Computed values

[DFT (r2SCAN)] Ca4FeNi2C5 in C2/m (remark: not the ground state): magnetic moment per atom = 0.23 μB/atom
[HSE12s] VSCl in C2/m, atomically thin sheet, 2 layers thick: magnetic moment per atom = 0.67 μB/atom
[AM05] Fe3Co2Ga in C2/m: magnetic moment per atom = 1.76 μB/atom
[DFT-LDA] NiAu2 in C2/m: magnetic moment per atom = 0.07 μB/atom
[DFT (r2SCAN)] ZrTiSn in I4/mmm, (100) surface, 7.9 Å film: magnetic moment per atom = 0.53 μB/atom
[DFT (r2SCAN)] NbCrSi in P-62m, (10-10) surface, film 22.8 angstroms in thickness: magnetic moment per atom = 0.21 μB/atom
[DFT (PBEsol)] TiTa2Se4 in C2/m, (110) surface, 13.1 Å film: magnetic moment per atom = 0.11 μB/atom
[PBEsol+SOC] RhNi4 in I4/m: magnetic moment per atom = 0.68 μB/atom
[r2SCAN+rVV10] Rb2Co2NiS4 in Fmmm, (110) surface, film 7.3 angstroms in thickness: magnetic moment per atom = 0.39 μB/atom
[DFT (PBEsol)] L21 TiMn2Al, (110) surface, film 4.2 angstroms in thickness (remark: doubtful): magnetic moment per atom = 0.91 μB/atom
[HSEsol] RhNi3 in Pm-3m, (111) surface, film 4.1 angstroms in thickness (remark: doubtful: the run may have ended in a false, metastable or unconverged electronic or spin state): magnetic moment per atom = 0.97 μB/atom
[hybrid DFT (HSE06)] VHf2Se6 in P-31m: magnetic moment per atom = 0.15 μB/atom